Formula, Symmetry, System, Theory, Remark, Result
Mg2CdZnCu2O6, Cm, -, MACE-MPA-0 (machine-learned potential), -, E_f -1.51 eV atom⁻¹
K2NiF4-type barium orthostannate, -, "(001) slab, t_film = 6.6 Å", DFT (PBE), -, computed E_g^dir 2.475 eV
WMo₃S₅Se₃, Pm, "substitutional As impurity at the S site (site 3 of 5), 1 of 10 replaced", r2SCAN+rVV10, -, computed largest gap near E_F 0.727 eV; computed energy gap between occupied and unoccupied states 0.000 eV
lanthanum yttrium aluminum oxide LaY₃Al₄O₁₂, Im3̄m, -, DFT (PBE), -, atomic volume 10.4 A^3/atom
Ga₃AlN₂As₂, Cmm2, -, DFT (PBEsol), doubtful, density of states within about 0.4 eV of the Fermi energy 0.120 states/eV per atom
GeBi₂S₂Te₂, -, "substitutional P impurity at the S site (6-fold site) in a sheet, 1 of 8 replaced", revTPSS, doubtful: it includes the strain energy of another functional's geometry, substitution energy E_sub 1.23 eV
α-titanium, P6₃/mmc, "(101̄0) slab, t_film = 15.1 Å", DFT-LDA, -, density of states within about 0.2 eV of the Fermi energy 1.435 states/eV per atom
theta-Al₂Cu, I4/mcm, "(100) slab, t_film = 6.0 Å", PBEsol+D3(BJ), doubtful, density of states within about 0.2 eV of the Fermi energy 0.457 states/eV per atom
BaPbHfZrO₆, Pmmm, -, DFT (PBEsol), -, crystallographic density D_x 8.256 g cm⁻³; average nearest-neighbor distance 2.241 Å; cell parameter a 4.150 Å; length of lattice vector b 5.866 Å; c 5.867 Å; average distance between Ba and its 12 nearest neighbours 2.933 Å
yttrium scandium indium nitride YSc₄InN₆, Cm, "substitutional Sn impurity at the Sc site (site 3 of 4), 1 of 8 replaced", DFT (PBEsol), -, computed largest gap near E_F 0.830 eV; computed energy gap between occupied and unoccupied states 0.000 eV
ordered Sn₀.₂₅Si₀.₇₅C, P3m1, "(112̄0) slab, t_film = 6.4 Å", DFT (PBE), -, electron affinity 4.48 eV
Ti₂N₂O, Cmc2₁, "(010) slab, t_film = 12.0 Å", DFT (PBEsol), -, average nearest-neighbor distance 1.820 Å; geometric slab thickness excluding atomic radii 11.69 Å; separation of the closest pair of atoms 1.752 Å